## Ir Σ5(310) grain boundary co-doped with Be and Zr
VASP (PBEsol) results
EGB: -0.206 J m⁻²
interfacial work of separation: 5.61 J m⁻²
GB expansion: 1.26 Å

## Ti Σ7(21-30) grain boundary with Ca and F solutes
VASP (PBEsol) results
EGB: -0.546 J m⁻²
segregation energy E_seg: -1.20 eV per solute
GB expansion: 1.13 Å

## Σ11(113) GB in Al with two segregated C atoms
PBE results
EGB: -0.288 J m⁻²
segregation energy E_seg: -0.595 eV per solute
segregation energy of the least favorably bound solute: -0.682 eV
GB expansion: 0.288 Å

## Σ5(310) symmetric tilt grain boundary of Pd doped with B
PBE results
EGB: 0.733 J m⁻²
embrittlement potency: -0.296 eV per solute
segregation energy of the least favorably bound solute: -0.235 eV
GB expansion: 0.594 Å

## Σ5(310) symmetric tilt grain boundary of Pd doped with Y
VASP (PBEsol) results
EGB: 0.288 J m⁻²
embrittlement potency: -0.744 eV per solute
segregation energy of the least favorably bound solute: -1.18 eV
GB expansion: 1.16 Å

## Ni (100) twist boundary (Σ = 5) containing Ta solute
Our DFT code (PBE) results
EGB: 0.804 J m⁻²
segregation energy E_seg: -0.582 eV per solute
embrittlement potency: -0.333 eV per solute
segregation energy of the least favorably bound solute: -0.582 eV

## Σ5(310) symmetric tilt grain boundary of Cu doped with Ca
PBE results
EGB: -0.629 J m⁻²
segregation energy E_seg: -1.95 eV per solute
segregation energy of the least favorably bound solute: -1.95 eV
GB expansion: 1.39 Å

## Σ11(113) grain boundary in gold with segregated boron
Our DFT code (PBE) results
EGB: -0.003 J m⁻²
interfacial work of separation: 1.56 J m⁻²
segregation energy of the least favorably bound solute: -0.250 eV
GB expansion: 0.251 Å

## boron-decorated Σ3(112) boundary of niobium
VASP (PBEsol) results
EGB: -0.027 J m⁻²
segregation energy E_seg: -0.462 eV per solute
segregation energy of the least favorably bound solute: -0.462 eV
GB expansion: 0.360 Å

## Mo Σ5(210) grain boundary co-doped with B and Os
Our DFT code (PBE) results
EGB: -1.02 J m⁻²
embrittlement potency: -0.496 eV per solute
GB expansion: 1.14 Å

## Nb Σ5(310) grain boundary co-doped with C and H
PBE results
EGB: 0.509 J m⁻²
segregation energy E_seg: -0.714 eV per solute
embrittlement potency: -0.214 eV per solute
segregation energy of the least favorably bound solute: -0.146 eV

## Ti Σ7(21-30) grain boundary with two Ni atoms
VASP (PBEsol) results
EGB: -0.285 J m⁻²
segregation energy E_seg: -0.914 eV per solute
GB expansion: 0.629 Å